## dysprosium cobalt nickel oxide DyCo3Ni4O12 (space group Im-3)
PBE+U results
E_form: -1.44 eV/atom

## B2LaScSe6 (space group R-3)
SCAN results
remark: doubtful: it includes the strain energy of another functional's geometry
E_form: -1.02 eV/atom

## AgBrClNa (space group R3m)
DFT (PBE) results
E_form: -1.07 eV/atom

## barium strontium tin sulfide BaSrSn2S6 (space group Imm2)
DFT (r2SCAN) results
E_form: -1.19 eV/atom

## SnO2 (space group I4/mmm)
DFT (r2SCAN) results
E_form: -1.36 eV/atom
expt.: SnO2 (rutile, P42/mnm): formation enthalpy -138.8 kcal/mol

## Cl5IPbSnTl2 (space group Pmmm)
PET-MAD-S 1.6+D3(BJ) (machine-learned potential) results
E_form: -1.11 eV/atom

## Mg4Zn3O7 (space group R-3m), R-3m order with 43% unlike pairs
MACE-MPA-0 (machine-learned potential) results
E_form: -2.23 eV/atom

## ZrWSi2 (space group Pmmm)
DFT (r2SCAN) results
remark: doubtful: it includes the strain energy of another functional's geometry
E_form: -0.09 eV/atom

## PtBi (space group Pm-3m)
DFT (LDA) results
remark: doubtful: it includes the strain energy of another functional's geometry
E_form: 0.01 eV/atom

## strontium calcium ruthenium oxide SrCaRu2O6 (space group I-42m)
DFT (PBEsol) results
E_form: -1.87 eV/atom

## zinc gallium lead oxide ZnGa2PbO6 (space group P-6m2)
SevenNet-l3i5 (machine-learned potential) results
E_form: -1.08 eV/atom

## holmium manganese boride Ho2Mn3B6 (space group Cmmm)
DFT (PBE) results
E_form: -0.48 eV/atom

## SSb2Sc2SeTe4 (space group Imm2)
DFT (PBE) results
E_form: -0.48 eV/atom

## GeO2 (space group I41/amd)
DFT (PBEsol) results
E_form: -1.72 eV/atom
expt.: GeO2 (phase not stated): formation enthalpy -551 kJ/mol (298 K)

## strontium iron phosphide Sr4Fe5P5 (space group Cmcm)
DFT (PBE) results
E_form: -0.47 eV/atom

## ZrTa (space group P-3m1)
PBE+D3(BJ)-ATM+SOC results
E_form: 0.24 eV/atom

## Ti4W2CN (space group P-3m1)
DFT (r2SCAN) results
E_form: -0.68 eV/atom

## WNbCN (space group Pm)
r2SCAN+rVV10 results
remark: doubtful: it includes the strain energy of another functional's geometry
E_form: -0.44 eV/atom

## ZrSiC2 (space group P63mc)
TPSS results
remark: doubtful: it includes the strain energy of another functional's geometry
E_form: -0.09 eV/atom

## rock-salt VN (space group Fm-3m)
SevenNet-l3i5 (machine-learned potential) results
E_form: -1.00 eV/atom
expt.: formation enthalpy -217 kJ/mol (298 K)

## Gd-Pt-Ga compound Gd3Pt6Ga2 (space group Im-3m)
PBE+U results
E_form: -0.97 eV/atom

## mercury zinc sulfide HgZn4S5 (space group R3m)
DFT (r2SCAN) results
remark: doubtful: it includes the strain energy of another functional's geometry
E_form: -0.80 eV/atom

## magnesium cadmium zinc oxide MgCdZn2O4 (space group I4/mmm)
PBE+D3 results
E_form: -1.67 eV/atom

## GeSb2Se4SnTe (space group Cm)
PET-OMat-S (machine-learned potential) results
E_form: -0.23 eV/atom